Computed values

Crystal & Space group & System & Theory & Result \\
\hline
ScAl$_{7}$N$_{8}$ & Cm & chlorine incorporated on the nitrogen sublattice, an ordered alloy, on the 2a site with 4 Al neighbours at a mean 1.94 Å & DD-RSH-CAM & Cl–Al nearest-neighbour bond length for charge +2 2.34 angstrom; chlorine displacement from the lattice site in the +2 charge state 0.07 angstrom; Cl–Al nearest-neighbour bond length for charge 0 2.20 angstrom; chlorine displacement from the lattice site in the 0 charge state 0.72 angstrom; Cl–Al nearest-neighbour bond length for charge -1 2.15 angstrom; chlorine displacement from the lattice site in the -1 charge state 0.81 angstrom \\
α-Al$_{2}$O$_{3}$ & - & chlorine incorporated on the oxygen sublattice & DD-RSH-CAM & Cl–Al nearest-neighbour bond length for charge +1 2.13 angstrom; chlorine displacement from the lattice site in the +1 charge state 0.15 angstrom; Cl–Al nearest-neighbour bond length for charge -1 2.14 angstrom; chlorine displacement from the lattice site in the -1 charge state 0.15 angstrom \\
B3 AlSb & - & chlorine incorporated on the antimony sublattice & r²SCAN+rVV10 & Cl–Al nearest-neighbour bond length for charge 0 2.39 angstrom; chlorine displacement from the lattice site in the 0 charge state 1.09 angstrom; Cl–Al nearest-neighbour bond length for charge -2 2.18 angstrom; chlorine displacement from the lattice site in the -2 charge state 1.50 angstrom \\